Simulation summary

When the reaction HCOOH* → HCO* + OH* on Ru(10-15) precovered with 5.9 C2H5 per nm² (1.35 nm² cell) is calculated with harmonic transition-state theory on r²SCAN+rVV10//rev-vdW-DF2 (remark: the same calculation in rev-vdW-DF2 missed its lab check on clean surfaces' barriers; the layer rearranges into a higher form than its reference, and a lower one may exist; the layer has a lower arrangement that the search missed; the barrier may be too high, as the path starts above the reactants' lowest state; the search may have missed a lower arrangement of the layer), the 200 °C forward rate constant, log10(k/s⁻¹) is 4.9, the 300 °C forward rate constant, log10(k/s⁻¹) is 6.2 and the 400 °C forward rate constant, log10(k/s⁻¹) is 7.0.
We ran harmonic transition-state theory on rev-vdW-DF2 on the reaction IrO(MeCp)* → Ir(MeCp)* + O* on Ir(211) (remark: this method missed its lab check on barriers; an adsorbate's ring lies on the surface, and has nearly left its metal) and found that its 200 °C forward rate constant, log10(k/s⁻¹) is 9.0, its 300 °C forward rate constant, log10(k/s⁻¹) is 9.7 and its 400 °C forward rate constant, log10(k/s⁻¹) is 10.1.
When the reaction Rh(Me-amd)(CO)2* → Rh(Me-amd)(CO)* + CO* on Rh(111) precovered with 10.2 H per nm² (1.57 nm² cell, Me-amd: N,N'-dimethylacetamidinate) is calculated with harmonic transition-state theory on rev-vdW-DF2 (remark: this method missed its lab check on clean surfaces' barriers; a ligand is bound by another atom than usual; may be too fast, as any rise to the separated fragments isn't counted), the 200 °C forward rate constant, log10(k/s⁻¹) is 11.7, the 300 °C forward rate constant, log10(k/s⁻¹) is 11.9 and the 400 °C forward rate constant, log10(k/s⁻¹) is 12.0.